First-principles data

According to GGA-PBE, Sb_Si in 3R-CaSi2 in R-3m, rhombohedral (12.5% Sb doping, -1.2% biaxial strain in the (0001) plane) has a N(E) within ~0.4 eV of EF of 0.320 states/eV per atom.
According to PBE+D3(BJ), GeSiCSn in R3m has a N(E) within ~0.4 eV of EF of 0.056 states/eV per atom.
According to GGA-PBE, monoclinic Ba2Ca2LiMg3Zn4 in Pm, monoclinic has a N(E) within ~0.4 eV of EF of 0.650 states/eV per atom and a formation energy referenced to the Amm2 phases of BaCaMg2Zn2 and BaCaLi2Zn2 of 0.512 meV per atom.
At the GGA-PBEsol level, Al_Ta^{×} (site 1 of 3) in trigonal TiTa3Al2C2 in P3m1, trigonal (32 atoms/cell) shows a N(E) within ~0.4 eV of EF of 0.331 states/eV per atom.
According to r²SCAN, orthorhombic ordered PdGe0.5Si0.5 in Pmc21, orthorhombic has a N(E) within ~0.4 eV of EF of 0.276 states/eV per atom.
At the GGA-PBE level, NiAs-type PtSn in P63/mmc, hexagonal shows a N(E) within ~0.4 eV of EF of 0.397 states/eV per atom.
At the GGA-PBE level, Hf substituting for Zr in ZrCuSiAs in P4/nmm (1 in 8) shows a N(E) within ~0.4 eV of EF of 0.197 states/eV per atom.
At the r²SCAN level, Sb_Se (next to 3 Ta) in trigonal TaWS2Se2 in P3m1, trigonal (with 25% antimony) shows a N(E) within ~0.4 eV of EF of 0.284 states/eV per atom.
At the LAK level, O_N in trigonal InGaNAs in P3m1, trigonal (biaxially strained by +2.4% in the ordered crystal's own (0001) plane, 1 out of 9) shows a N(E) within ~0.4 eV of EF of 0.261 states/eV per atom.
At the GGA-PBE level, tetragonal W2B in I4/mcm, tetragonal shows a N(E) within ~0.4 eV of EF of 0.538 states/eV per atom.
At the GGA-PBE level, NiAs-type AlAs in P63/mmc, hexagonal shows a N(E) within ~0.4 eV of EF of 0.212 states/eV per atom.
According to PBE+D3(BJ), Sc_Mo in hexagonal TiMoSe4 in P-6m2, hexagonal (site fraction 1/4) has a N(E) within ~0.4 eV of EF of 0.563 states/eV per atom.
At the GGA-PBEsol level, C_i^{×} in trigonal TaNbMoP3 in P3m1, trigonal (24-atom supercell at +1% (0001) epitaxial strain) shows a N(E) within ~0.4 eV of EF of 0.401 states/eV per atom.
At the LDA level, orthorhombic TiTa2Co9 in Cmmm, orthorhombic shows a N(E) within ~0.4 eV of EF of 1.220 states/eV per atom.
According to GGA-PBEsol, As_Ta^{×} in monoclinic TaAsP in C2/m, monoclinic (36 atoms/cell) has a N(E) within ~0.4 eV of EF of 0.242 states/eV per atom.
At the TPSS level, N_C (next to 4 Nb and 2 Ta) in tetragonal ordered Ta0.5Nb0.5C in P4/mmm, tetragonal (site fraction 1/16) shows a N(E) within ~0.4 eV of EF of 0.322 states/eV per atom.